| crystal | case | theory | remark | result |
|---|---|---|---|---|
| cleavage of the Si-N bond in Si(NHSiH3)2(NH2)-NH2 (Si3N4 cluster model) by aqueous HF in the presence of H3PO4 | 3 further explicit waters, etchant at 1 mol/L, its parts already together, associative path | ωB97M-V/C-PCM//B3LYP-D4 | this method missed its lab check | G_rel of the reactant complex (RC) at 25 °C, with the infinitely separated reactants set to zero 16.0 kJ mol⁻¹; relative Gibbs energy of TS1 (Si-F formation, 25 °C, separated reactants taken as zero) 28.4 kJ mol⁻¹; ΔG_IM relative to the sum of the isolated reactants (adduct intermediate, T = 25 °C) -62.4 kJ mol⁻¹; ΔG(isolated reactants → transition state 2) for cleavage of the Si–N bond at 25 °C -29.3 kJ mol⁻¹; Gibbs free energy change from the separated reactants to the product complex at 25 °C -74.9 kJ mol⁻¹ |
| nucleophilic cleavage by F⁻ of the Si–N bond in the Si(NH2)2(OH)-NHSiH3 cluster model of Si3N4 in aqueous media | 1 further explicit water, etchant at 1 mol/L, associative path | r2SCAN-D4/SMD//B3LYP-D4 | this method missed its lab check; with so few waters the separated reactants lie too high, so the etchant seems too reactive | G_rel of the reactant complex (RC) at 25 °C, with the infinitely separated reactants set to zero -9.7 kJ mol⁻¹; relative Gibbs energy of TS1 (Si-F formation, 25 °C, separated reactants taken as zero) 21.0 kJ mol⁻¹; Gibbs free energy of the first intermediate (adduct) relative to the separated reactants at 25 °C 1.5 kJ mol⁻¹; Gibbs free energy of the second transition state (H transfer) relative to the separated reactants at 25 °C 31.4 kJ mol⁻¹; second-intermediate free energy referenced to the free reactants (adduct, 25 °C) 36.8 kJ mol⁻¹; Gibbs free energy change from the separated reactants to the product complex at 25 °C -16.7 kJ mol⁻¹ |
| reaction of H3PO4 with Ge(OGeH3)2(OH)–OGeH3 (model compound for GeO2) that cleaves the Ge–O linkage in aqueous solution | 3 further explicit waters, etchant at 1 mol/L, associative path | PBE0-D3(BJ)/SMD//B3LYP-D4 | this method missed its lab check | G_rel of the reactant complex (RC) at 25 °C, with the infinitely separated reactants set to zero -4.9 kJ mol⁻¹; relative Gibbs energy of TS1 (Ge-O formation, 25 °C, separated reactants taken as zero) 26.1 kJ mol⁻¹; Gibbs free energy of the first intermediate (adduct) relative to the separated reactants at 25 °C 19.3 kJ mol⁻¹; G_rel of the 2nd TS (2 H transfers, T = 25 °C, zero at isolated reactants) 33.9 kJ mol⁻¹; second-intermediate free energy referenced to the free reactants (adduct, 25 °C) 17.1 kJ mol⁻¹; relative Gibbs energy of TS3 (Ge-O scission, 25 °C, separated reactants = 0) 33.5 kJ mol⁻¹ |
| the aqueous cleavage of the Si-O bond of Si(CH2NH2)(OH)2-OSiH3 (a cluster model of a low-k film or a silane's monolayer) by water | 3 further explicit waters, in pure water, associative path | ωB97M-V/SMD//B3LYP-D4 | this method missed its lab check | G_rel of the reactant complex (RC) at 25 °C, with the infinitely separated reactants set to zero -1.0 kJ mol⁻¹; G(TS1) − G(separated reactants) for Si–O bond formation with H transfer at 25 °C 50.2 kJ mol⁻¹; ΔG_IM relative to the sum of the isolated reactants (adduct intermediate, T = 25 °C) 13.7 kJ mol⁻¹; ΔG(isolated reactants → transition state 2) for cleavage of the Si–O bond at 25 °C 39.8 kJ mol⁻¹; Gibbs free energy change from the separated reactants to the product complex at 25 °C 5.1 kJ mol⁻¹ |
| H3O⁺-assisted Si–O bond scission by HF in the titanium silicate cluster SiF3-OTi(OH)3 in water | 3 further explicit waters, etchant at 1 mol/L, its parts already together, associative path | PBE0-D3(BJ)/SMD//B3LYP-D4 | this method missed its lab check; includes the metal's uptake of water; the metal may hold too few waters; forms with a further bridge, which can be much lower, were left out | G_rel of the reactant complex (RC) at 25 °C, with the infinitely separated reactants set to zero 8.9 kJ mol⁻¹; free energy of TS1 with respect to the isolated reactants at 25 °C (Si–F formation with 2 H transfers) 18.2 kJ mol⁻¹; Gibbs free energy of the first intermediate (adduct) relative to the separated reactants at 25 °C -15.0 kJ mol⁻¹; ΔG of TS2 vs. separated reactants (Si–O formation, 25 °C) 9.1 kJ mol⁻¹; second-intermediate free energy referenced to the free reactants (adduct, 25 °C) -8.7 kJ mol⁻¹; Gibbs energy ΔG at 25 °C of transition state 3 (silicon–oxygen bond cleavage accompanied by hydrogen transfer) referenced to infinitely separated reactants 26.7 kJ mol⁻¹ |
| the aqueous cleavage of the Si-O bond of Si(OH)2-O in the ring Si(OH)2O(SiH2O) (a cluster model of strained SiO2) by H2F3⁻ | 3 further explicit waters, etchant at 1 mol/L, associative path | ωB97M-V/SMD//B3LYP-D4 | this method missed its lab check | G_rel of the reactant complex (RC) at 25 °C, with the infinitely separated reactants set to zero 6.0 kJ mol⁻¹; relative Gibbs energy of TS1 (Si-F formation, 25 °C, separated reactants taken as zero) 23.2 kJ mol⁻¹; ΔG_IM relative to the sum of the isolated reactants (adduct intermediate, T = 25 °C) -23.5 kJ mol⁻¹; Gibbs free energy change from the separated reactants to the product complex at 25 °C -111.0 kJ mol⁻¹ |
| aqueous cleavage of the Si-N bond of Si(OSi(OH)3)(OH)2-NHSiH3 (a cluster model of nitride with silica on it) by H2PO4⁻ | 3 further explicit waters, etchant at 1 mol/L, associative path | LC-ωPBE-D3(BJ)/SMD//B3LYP-D4 | this method missed its lab check | G_rel of the reactant complex (RC) at 25 °C, with the infinitely separated reactants set to zero -8.6 kJ mol⁻¹; relative Gibbs energy of TS1 (Si-O formation, 25 °C, separated reactants taken as zero) 36.3 kJ mol⁻¹; ΔG_IM relative to the sum of the isolated reactants (adduct intermediate, T = 25 °C) -14.8 kJ mol⁻¹; ΔG(isolated reactants → transition state 2) for cleavage of the Si–N bond at 25 °C 0.0 kJ mol⁻¹; Gibbs free energy change from the separated reactants to the product complex at 25 °C -44.2 kJ mol⁻¹ |
| HCl-assisted H2O2 oxidation of the Si–H bond in Si(SiH3)F2-H in water (Si cluster model) | 3 further explicit waters, etchant at 1 mol/L, its parts already together, multistep oxidation | DLPNO-CCSD(T)/CBS//B3LYP-D4 plus ωB97M-V/SMD solvation | this method missed its lab check | G_rel of the reactant complex (RC) at 25 °C, with the infinitely separated reactants set to zero 25.4 kJ mol⁻¹; ΔG_IM relative to the sum of the isolated reactants (adduct intermediate, T = 25 °C) 61.6 kJ mol⁻¹; Gibbs energy of the second transition state relative to the separated reactants (Si-O forms, H-O forms, Si-H breaks, O-O breaks and H transfer, 25 °C) 100.8 kJ/mol; Gibbs free energy change from the separated reactants to the product complex at 25 °C -462.0 kJ mol⁻¹ |
| the aqueous cleavage of the Si-H bond of SiH(GeH3)2-H (a cluster model of SiGe) by HF with H3O⁺ | 3 further explicit waters, etchant at 1 mol/L, its parts already together, direct path with no adduct | ωB97M-V/SMD//B3LYP-D4 | this method missed its lab check | G_rel of the reactant complex (RC) at 25 °C, with the infinitely separated reactants set to zero 30.1 kJ mol⁻¹; Gibbs free energy of activation for Si–F bond formation, Si–H bond cleavage and 3 H transfers at 25 °C relative to the separated reactants 100.6 kJ mol⁻¹; Gibbs free energy change from the separated reactants to the product complex at 25 °C -35.2 kJ mol⁻¹ |
| Si–O scission (cluster: Si(CH3)F2-OSiH3, model for: low-k SiCOH, etchant: aq. HF with H3O⁺) | 3 further explicit waters, etchant at 1 mol/L, its parts already together, associative path | PBE0-D3(BJ)/SMD//B3LYP-D4 | this method missed its lab check | G_rel of the reactant complex (RC) at 25 °C, with the infinitely separated reactants set to zero 36.7 kJ mol⁻¹; G(TS1) − G(separated reactants) for Si–F bond formation with H transfer at 25 °C 70.6 kJ mol⁻¹; Gibbs free energy of the first intermediate (adduct) relative to the separated reactants at 25 °C 67.8 kJ mol⁻¹; G_rel of the 2nd TS (2 H transfers, T = 25 °C, zero at isolated reactants) 63.3 kJ mol⁻¹; second-intermediate free energy referenced to the free reactants (adduct, 25 °C) 54.4 kJ mol⁻¹; relative Gibbs energy of TS3 (Si-O scission, 25 °C, separated reactants = 0) 61.9 kJ mol⁻¹ |
| reaction of HCl with Al(OH)2(H2O)–PH2 (model compound for AlP) that cleaves the Al–P linkage in aqueous solution | 3 further explicit waters, etchant at 1 mol/L, its parts already together, a path on which the metal first binds the new group | PBE0-D3(BJ)/SMD//B3LYP-D4 | this method missed its lab check; includes the metal's uptake of water; the metal may hold too few waters | G_rel of the reactant complex (RC) at 25 °C, with the infinitely separated reactants set to zero -30.7 kJ mol⁻¹; relative Gibbs energy of TS1 (Al-Cl formation, 25 °C, separated reactants taken as zero) -5.6 kJ mol⁻¹; ΔG(INT1) at 25 °C relative to separated reactants (scissile bond intact, incoming non-water ligand coordinated to the metal) -36.4 kJ mol⁻¹; Gibbs free energy of the second transition state (H transfer) relative to the separated reactants at 25 °C 0.0 kJ mol⁻¹; ΔG(separated reactants → Int2) at 25 °C, with the bond still intact and a new ligand other than water on the metal -62.7 kJ mol⁻¹; Gibbs free energy change from the separated reactants to the product complex at 25 °C -94.9 kJ mol⁻¹ |
| SiGe etching by aqueous OH⁻ plus N(CH3)4⁺ (cluster SiH3-GeH3, Si-Ge bond broken) | 3 further explicit waters, etchant at 1 mol/L, its parts already together, associative path | ωB97M-V/SMD//B3LYP-D4 | this method missed its lab check | G_rel of the reactant complex (RC) at 25 °C, with the infinitely separated reactants set to zero 24.9 kJ mol⁻¹; relative Gibbs energy of TS1 (Si-O formation, 25 °C, separated reactants taken as zero) 45.9 kJ mol⁻¹; Gibbs free energy of the first intermediate (adduct) relative to the separated reactants at 25 °C 12.0 kJ mol⁻¹; ΔG(separated reactants → Int2) at 25 °C, with the bond cleaved and a new substituent on the central atom -1.8 kJ mol⁻¹; ΔG‡ for H transfer via TS3 measured from the separated reactants at 25 °C 9.8 kJ mol⁻¹; Gibbs free energy change from the separated reactants to the product complex at 25 °C -67.1 kJ mol⁻¹ |